First-principles data

r2SCAN run on tellurium dioxide (TeO₂) (Ima2, No. 46) finished: elastic constant C44 = 28.6 GPa, elastic constant C55 = 9.2 GPa, elastic constant C66 = 15.8 GPa
r2SCAN run on CdLiK₂F₆ (Fm-3m, No. 225) finished: unscreened Drude plasma frequency ħω_p = 1.05 eV, lowest plasmon frequency = 0.71 eV, width Δ(ħω) of the transparency band above the plasmon = 0.16 eV, α_s (opaque sample) = 82 %, daylight transmission at 10 nm thickness = 87 %, mean imaginary part of the interband dielectric function from 800 to 2500 nm = 2.9
r2SCAN run on Zr₂HfAs₃ (Immm, No. 71) finished: avg. Bader vol. (Hf) = 14.1 Å^3, avg. Bader vol. (Zr) = 14.5 Å^3, avg. Bader vol. (As) = 25.9 Å^3
r2SCAN + SOC run on SrYAgBr6 (P-31c) finished: hole-band spin splitting = 0.00 meV, spin-splitting coefficient α_VB = 0.00 eV Å, spin splitting of the conduction band = 0.00 meV, linear spin-splitting coefficient of the conduction band = 0.00 eV Å
r2SCAN run on GdLi₄SbO₆ (C2, No. 5) finished: m_e* at 10° from [10−1] = 0.67 m_0, m_e* perpendicular to that axis = 0.46 m_0
r2SCAN+rVV10 run on Al₂PtBr₄Cl₄ (C2/m, No. 12) finished: Al–Cl nearest-neighbor distance = 2.09 angstrom, Al–Br nearest-neighbor distance = 2.38 angstrom, Pt–Br nearest-neighbor distance = 2.45 angstrom
r2SCAN run on Sn₃Zn₂Ba₃ (Cmcm, No. 63) finished: N(E_F) including spin-orbit coupling = 0.51 per eV per atom
r2SCAN+rVV10 run on Rh₃Fr₂S₄ (Fmmm, No. 69) finished: m_e* = 4.10 m_0
r2SCAN run on SnGaPdSr (R3m, No. 160) finished: density of electronic states at ε_F = 0.42 per eV per atom
r2SCAN run on In₃Mg₂La (P6₃/mmc, No. 194) finished: formation energy = -0.4 eV/atom
r2SCAN run on Zn₂Cu₆Pt (C2/m, No. 12) finished: plasma frequency ω_p = 7.14 eV, Fermi velocity v_F (rms) = 9.46 ×10⁵ m/s, resistivity–mean free path product (ρλ) = 9.50 ×10⁻¹⁶ Ω m², minimum plasma frequency = 5.76 eV, largest principal plasma frequency = 7.95 eV, figure of merit ρλ along the optimal transport axis = 7.70 ×10⁻¹⁶ Ω m²
r2SCAN run on PdIrCa₂P₂ (Pmc2₁, No. 26) finished: ρλ along the worst axis = 31.6 ×10⁻¹⁶ Ω m²
r2SCAN run on Au₄Sr₃Si₄ (Immm, No. 71) finished: average QTAIM charge of Sr = 1.43 e, average QTAIM charge of Au = -1.08 e, average QTAIM charge of Si = 0.01 e
r2SCAN+rVV10 run on Si2O3Cl2 (R-3) finished: computed direct band gap = 6.27 eV
r2SCAN run on Sc3MgNi4 (R-3m) finished: small-sphere absorption in water over the 400–700 nm range = 22 μm²/μm³, small-sphere absorption in water over the 700–1350 nm range = 7.6 μm²/μm³
r2SCAN run on Al₂₀Cr₂La (Fd-3m, No. 227) finished: per-atom electron population of the occupied Al(3p) states = 2.1, centroid of the occupied Al 3p PDOS (E_F = 0) = -4.35 eV